1. AlBNP(11-20) slab (P3m1), 7.9 Å thin film: HSE06@PBE electron affinity 3.13 eV
2. BiSbTe3 (R3m), nanosheet, 2L: r2SCAN+D3(BJ) (remark: doubtful) electron affinity 4.33 eV
3. rutile MgF2 (P42/mnm), V_F^{×}, 24 atoms/cell: r²SCAN mean outward shift of the defect site's first shell of neighbours -0.003 Å, largest shift of a host atom 0.016 Å
4. barium lanthanum tantalum oxide (Ba2LaTaO6) (C2/m), (010)-oriented surface, 6.1 Å thin film: HSE06@PBE ionization potential 5.70 eV
5. L11 CuNi(11-20) slab (R-3m), 5.0 Å thin film: PBE net moment 0.20 μB per atom
6. EuF2 (Fm-3m), (111) surface, 6.6 Å film: PBEsol net moment 2.33 μB per atom
7. CsCNS(100) slab (Pnma), 4.1 Å thin film: PBEsol ionization potential 5.86 eV
8. Sn2GeSi3N8 (Pm), V_Sn^{×} (site 2 of 2), 28-atom cell, chemical potentials of the pure elements: AM05 (remark: doubtful: it includes the strain energy of another functional's geometry) defect formation energy 8.08 eV